First-principles data

Y2Ir4InSn3 [P-4m2, no. 115]; DFT (r2SCAN); real part of the relative permittivity at 633 nm 1.2; imaginary part of the dielectric function at 633 nm 16
PdInGa2 [Cmcm]; DFT (r2SCAN); real part of the relative permittivity at 633 nm -19; imaginary part of the dielectric function at 633 nm 36
Sr2NiZn7 [P-4m2]; DFT (r2SCAN); real part of the relative permittivity at 633 nm -13; imaginary part of the dielectric function at 633 nm 14
WCoB [P21/m, no. 11]; DFT (r2SCAN); real part of the relative permittivity at 633 nm 6.2; imaginary part of the dielectric function at 633 nm 34
Mg5ZrRh6 [Cmmm]; DFT (r2SCAN); real part of the relative permittivity at 633 nm -2.9; imaginary part of the dielectric function at 633 nm 17
YPt2Zn5 [Immm]; DFT (r2SCAN); real part of the relative permittivity at 633 nm -16; imaginary part of the dielectric function at 633 nm 17
La2PdCu6Al3 [P2/m, no. 10]; DFT (r2SCAN); real part of the relative permittivity at 633 nm -5.5; imaginary part of the dielectric function at 633 nm 11
NdNi2Si2 [I4/mmm, no. 139]; DFT (r2SCAN); real part of the relative permittivity at 633 nm -0.46; imaginary part of the dielectric function at 633 nm 9.3
BaCaCu10 [Pmmm]; DFT (r2SCAN); real part of the relative permittivity at 633 nm -8.3; imaginary part of the dielectric function at 633 nm 9.8
HfTiN2 [P4/mmm, no. 123]; DFT (r2SCAN); real part of the relative permittivity at 633 nm -11; imaginary part of the dielectric function at 633 nm 2.7
Mg2Ga3Al3 [Pmmm]; DFT (r2SCAN); real part of the relative permittivity at 633 nm -43; imaginary part of the dielectric function at 633 nm 32
Y2NiRh [P21/m]; DFT (r2SCAN); real part of the relative permittivity at 633 nm -3.6; imaginary part of the dielectric function at 633 nm 26
Nb14WPd [Cmmm]; DFT (r2SCAN); real part of the relative permittivity at 633 nm -9.2; imaginary part of the dielectric function at 633 nm 25
YScNiRu [P4mm, no. 99]; DFT (r2SCAN); real part of the relative permittivity at 633 nm -3.0; imaginary part of the dielectric function at 633 nm 13
CaCu2Al3 [P6/mmm]; DFT (r2SCAN); real part of the relative permittivity at 633 nm -8.2; imaginary part of the dielectric function at 633 nm 28
Sc2AuSn [I4/mmm, no. 139]; DFT (r2SCAN); real part of the relative permittivity at 633 nm 3.2; imaginary part of the dielectric function at 633 nm 9.3
Ca2Au3ZnAl4 [P-4m2, no. 115]; DFT (r2SCAN); real part of the relative permittivity at 633 nm -12; imaginary part of the dielectric function at 633 nm 14
Ca2Pd4GaSb3 [P-4m2, no. 115]; DFT (r2SCAN); real part of the relative permittivity at 633 nm -7.7; imaginary part of the dielectric function at 633 nm 9.4
Sr2Ir4AlSi3 [P-4m2, no. 115]; DFT (r2SCAN); real part of the relative permittivity at 633 nm -1.7; imaginary part of the dielectric function at 633 nm 16
Y3Sc2Mg [P4/mmm, no. 123]; DFT (r2SCAN); real part of the relative permittivity at 633 nm 0.93; imaginary part of the dielectric function at 633 nm 13
Sr2Ca6P [Fm-3m]; DFT (r2SCAN); real part of the relative permittivity at 633 nm -3.6; imaginary part of the dielectric function at 633 nm 6.2
Sr2CaPd7B2 [R-3m]; DFT (r2SCAN); real part of the relative permittivity at 633 nm -0.26; imaginary part of the dielectric function at 633 nm 16
Ti2Mo2C3 [C2/m, no. 12]; DFT (r2SCAN); real part of the relative permittivity at 633 nm 0.10; imaginary part of the dielectric function at 633 nm 24
CaAu3Zn2 [Cmcm]; DFT (r2SCAN); real part of the relative permittivity at 633 nm -14; imaginary part of the dielectric function at 633 nm 18